Ru(CH₂CHCH₂)* dissociation to Ru(CH₂CHCH)* + H* at the (0001) surface of ruthenium
functional: optB88-vdW//rev-vdW-DF2
remark: this method puts whole depositions too far uphill
reaction energy (each species adsorbed separately): -0.05 eV

clean Mo(110) surface, reaction Mo(NtBu)2(NMe2)2 → Mo(NtBu)2(NMe2)* + NMe2* (Mo(NtBu)2(NMe2)2 = bis(tert-butylimido)bis(dimethylamido)molybdenum) at a full inhibitor layer of ethanol (bound by EtOH → C2H5O* + ½ H2; 5.9 per nm²), less one molecule per cell,, 1.54 nm² surface unit cell
functional: rev-vdW-DF2//r2SCAN+rVV10
remark: not checked against measurements; a product has no bond to the surface, and might desorb; the inhibitors move aside, over an unknown barrier; the reference layer relaxed to a lower form
reaction energy (from the separated reactants to the adsorbed products): 0.33 eV